- YAg2Ge2 (space group No. 139): DFT (r2SCAN) Y 4d partial density of states at the Fermi level per eV per Y atom 0.38, Ag 4d partial density of states at the Fermi level per eV per Ag atom 0.042, Ge 4s partial density of states at the Fermi level per eV per Ge atom 0.022, Ge 4p partial density of states at the Fermi level per eV per Ge atom 0.19
- Nb12In3Si (space group No. 47): DFT (r2SCAN) Nb 4d partial density of states at the Fermi level per eV per Nb atom 1.50, In 5s partial density of states at the Fermi level per eV per In atom 0.036, In 5p partial density of states at the Fermi level per eV per In atom 0.46, Si 3p partial density of states at the Fermi level per eV per Si atom 0.35
- Y4Ga2N (space group No. 139): DFT (r2SCAN) Y 4d partial density of states at the Fermi level per eV per Y atom 0.44, Ga 4s partial density of states at the Fermi level per eV per Ga atom 0.009, Ga 4p partial density of states at the Fermi level per eV per Ga atom 0.57, N 2p partial density of states at the Fermi level per eV per N atom 0.019
- CuIn2Ga8 (space group No. 123): DFT (r2SCAN) Cu 3d partial density of states at the Fermi level per eV per Cu atom 0.086, In 5s partial density of states at the Fermi level per eV per In atom 0.12, In 5p partial density of states at the Fermi level per eV per In atom 0.28, Ga 4s partial density of states at the Fermi level per eV per Ga atom 0.081, Ga 4p partial density of states at the Fermi level per eV per Ga atom 0.28
- La2Au4Ga3Ge (space group P-4m2): DFT (r2SCAN) Ge 4p partial density of states at the Fermi level per eV per Ge atom 0.29
- Hf6Rh5Ir (space group No. 71): DFT (r2SCAN) Hf 5d partial density of states at the Fermi level per eV per Hf atom 0.66, Rh 4d partial density of states at the Fermi level per eV per Rh atom 0.57, Ir 5d partial density of states at the Fermi level per eV per Ir atom 0.57
- Y2PdAu (space group No. 123): DFT (r2SCAN) Y 4d partial density of states at the Fermi level per eV per Y atom 0.77, Pd 4d partial density of states at the Fermi level per eV per Pd atom 0.21, Au 5d partial density of states at the Fermi level per eV per Au atom 0.10
- Ag5Al (space group No. 59): DFT (r2SCAN) Ag 4d partial density of states at the Fermi level per eV per Ag atom 0.054, Al 3p partial density of states at the Fermi level per eV per Al atom 0.61
- AgNiCo4S8 (space group No. 216): DFT (r2SCAN) Ag 4d partial density of states at the Fermi level per eV per Ag atom 0.11, Ni 3d partial density of states at the Fermi level per eV per Ni atom 1.23, Co 3d partial density of states at the Fermi level per eV per Co atom 0.32, S 3p partial density of states at the Fermi level per eV per S atom 0.25
- Ni2ZnSn (space group No. 225): DFT (r2SCAN) Ni 3d partial density of states at the Fermi level per eV per Ni atom 0.50, Zn 3d partial density of states at the Fermi level per eV per Zn atom 0.010, Sn 5s partial density of states at the Fermi level per eV per Sn atom 0.050, Sn 5p partial density of states at the Fermi level per eV per Sn atom 0.36
- TlCuTe (space group No. 187): r2SCAN+rVV10 Tl 6s partial density of states at the Fermi level per eV per Tl atom 0.015, Tl 6p partial density of states at the Fermi level per eV per Tl atom 0.090, Cu 3d partial density of states at the Fermi level per eV per Cu atom 0.12, Te 5s partial density of states at the Fermi level per eV per Te atom 0.00, Te 5p partial density of states at the Fermi level per eV per Te atom 0.24
- Cs4Au3 (space group No. 220): DFT (r2SCAN) Au 5d partial density of states at the Fermi level per eV per Au atom 0.014
- La3NiCu3 (space group No. 44): DFT (r2SCAN) La 5d partial density of states at the Fermi level per eV per La atom 1.16, La 4f partial density of states at the Fermi level per eV per La atom 0.10, Ni 3d partial density of states at the Fermi level per eV per Ni atom 0.31, Cu 3d partial density of states at the Fermi level per eV per Cu atom 0.080
- FePd3 (space group Pmmn): DFT (r2SCAN) Fe 3d partial density of states at the Fermi level per eV per Fe atom 0.39, Pd 4d partial density of states at the Fermi level per eV per Pd atom 0.28
- SrLaAgZn (space group No. 216): DFT (r2SCAN) Sr 4d partial density of states at the Fermi level per eV per Sr atom 0.60, La 5d partial density of states at the Fermi level per eV per La atom 1.25, La 4f partial density of states at the Fermi level per eV per La atom 0.14, Ag 4d partial density of states at the Fermi level per eV per Ag atom 0.059, Zn 3d partial density of states at the Fermi level per eV per Zn atom 0.007
- ZrTi3C2S2 (space group No. 156): DFT (r2SCAN) Zr 4d partial density of states at the Fermi level per eV per Zr atom 0.23, Ti 3d partial density of states at the Fermi level per eV per Ti atom 0.42, C 2p partial density of states at the Fermi level per eV per C atom 0.024, S 3p partial density of states at the Fermi level per eV per S atom 0.028
- Sc5Ni4Ga (space group No. 123): DFT (r2SCAN) Sc 3d partial density of states at the Fermi level per eV per Sc atom 0.55, Ni 3d partial density of states at the Fermi level per eV per Ni atom 0.49, Ga 4s partial density of states at the Fermi level per eV per Ga atom 0.025, Ga 4p partial density of states at the Fermi level per eV per Ga atom 0.27
- Ta11Ru (space group No. 71): DFT (r2SCAN) Ta 5d partial density of states at the Fermi level per eV per Ta atom 0.87, Ru 4d partial density of states at the Fermi level per eV per Ru atom 0.41
- Dy4Rh7Ge6 (space group Im-3m): DFT (r2SCAN) Dy 5d partial density of states at the Fermi level per eV per Dy atom 0.56, Rh 4d partial density of states at the Fermi level per eV per Rh atom 0.48, Ge 4s partial density of states at the Fermi level per eV per Ge atom 0.032, Ge 4p partial density of states at the Fermi level per eV per Ge atom 0.35
- Sc2MgAu4Al (space group No. 166): DFT (r2SCAN) Sc 3d partial density of states at the Fermi level per eV per Sc atom 0.88, Au 5d partial density of states at the Fermi level per eV per Au atom 0.086, Al 3p partial density of states at the Fermi level per eV per Al atom 0.39